Calculated properties

compound & space group & system & theory & remark & result \\
\hline
indium gallium zinc oxide (InGaZnO$_{4}$) & P2/m & tin on the indium site paired with a zinc-site vacancy (SnIn–VZn), Ga and Zn ordered in rows, charge 0, spin 1/2, on the In site with 6 O at a mean 2.19 Å, about C1 symmetry, nucleus: Sn with 6 O at 2.02 to 2.15 Å, part of the defect, 4.66 Å from the atom with the most spin & DD-PBE0 on HSE06 geometries & this charge is never the stable one & site spin magnetisation (Voronoi-cell integration) 0.000 electrons \\
CCC adsorbed on the Co/Si termination of CoSi(100) & - & - & optB88-vdW//rev-vdW-DF2 & the same calculation in rev-vdW-DF2 missed its lab check & formation energy relative to CH$_{4}$(g) and H$_{2}$(g) 5.88 eV \\
gaseous AlH(SH) & - & name: hydrido(sulfanyl)aluminium & binary-encounter-Bethe (BEB) theory on Hartree-Fock orbitals with an ωB97M-V threshold & not checked against measurements & k$_{ion}$ (Maxwellian electrons, k$_{BT}$ = 2 eV) 6.1e-16 m³/s; k$_{ion}$ (Maxwellian electrons, k$_{BT}$ = 3 eV) 3.6e-15 m³/s; k$_{ion}$ (Maxwellian electrons, k$_{BT}$ = 5 eV) 1.8e-14 m³/s; k$_{ion}$ (Maxwellian electrons, k$_{BT}$ = 10 eV) 7.5e-14 m³/s \\
amorphous Ga-Zn-O with Ga:Zn = 1:1 & - & O atom (bonded to 2 Ga and 1 Zn; to 1 Ga and 2 Zn without the defect; 1.90 Å from the defect) at an O vacancy holding two H (charge 0; as two H on metals; the missing O was bonded to 2 Ga and 1 Zn; nearest metals Ga at 1.8 Å, Zn at 1.9 Å, Ga at 2.2 Å, Zn at 3.2 Å and Ga at 3.2 Å) & LAK on r2SCAN geometries & such values missed their lab check; a learned potential made the glass & ¹⁷O quadrupole coupling C_Q (eQV_zz/h) 3.09 MHz \\
(0001)-oriented α-quartz (SiO$_{2}$) with 9.7 × 10¹⁴ geminal surface hydroxyls per cm² & - & etch step (*O)2SiF2 + H2S(g) → (*O)SiF2(SH) + *OH (H2S breaking the Si-O back bond), 1.44 nm² cell & transition-state theory on rev-vdW-DF2//r2SCAN+rVV10 & r2SCAN+rVV10 missed its lab check on barriers; a higher saddle may lie on the way & log10 of the reaction rate per free site in s⁻¹ from the gas phase at 1 Torr and 25 °C -23.0; log10 of the reaction rate per free site in s⁻¹ from the gas phase at 1 Torr and 250 °C -12.6; log10 of the reaction rate per free site in s⁻¹ from the gas phase at 1 Torr and 600 °C -6.8; log10 of the rate constant in s⁻¹ for reaction from the adsorbed state at 25 °C -20.2; log10 of the rate constant in s⁻¹ for reaction from the adsorbed state at 250 °C -6.7; log10 of the rate constant in s⁻¹ for reaction from the adsorbed state at 600 °C 0.5 \\
orthorhombic (Pca2_1) Hf$_{0.5}$Zr$_{0.5}$O$_{2}$(001) ferroelectric capacitor with Mo(110) electrodes at zero bias & - & 8 cation planes thick, ordered alloy, bcc Mo strained to fit the film, abrupt single-domain model, polarization counted from cubic fluorite, with Ta in place of all the outermost cations and 1/2 O added for each outermost cation at its top interface & RPBE on r2SCAN+rVV10 geometries & not checked against measurements; such voltages were far off in lab checks, mostly with the wrong sign & built-in potential difference at zero D field (electron SBH, top minus bottom) 0.08 V \\
isolated neutral Co–Hg atom pair & - & lowest electronic state found, head-on collision, by centre-of-mass energy & scalar-relativistic CCSD(T) & not checked against measurements & minimum internuclear distance at a collision energy of 1 eV 2.211 Å; minimum internuclear distance at a collision energy of 3 eV 1.961 Å; minimum internuclear distance at a collision energy of 10 eV 1.688 Å \\
bare Ru(0001) surface versus a methylated amorphous SiO$_{2}$ surface used to model SiOCH, with 2.8 Si-CH$_{3}$ and 1.4 OH per nm² & - & initial uptake of (ethylcyclopentadienyl)(pyrrolyl)ruthenium after the inhibitor aniline (100 Pa; a full layer wherever it stays), precursor at 10 Pa & transition-state theory on r2SCAN+rVV10 (no better than guessing on published processes) & this method missed its lab check on sticking probabilities; first steps on ideal surfaces, not a film's selectivity; one patch of a glass that a learned potential made; the slab may have a lower form; this approach missed its lab check on selectivity; uptake on Ru(0001) may be too high; uptake on SiOCH is rough & log10[uptake rate on Ru(0001) / uptake rate on SiOCH] at 150 °C 13.9; log10[uptake rate on Ru(0001) / uptake rate on SiOCH] at 250 °C 11.4; log10[uptake rate on Ru(0001) / uptake rate on SiOCH] at 350 °C 9.7 \\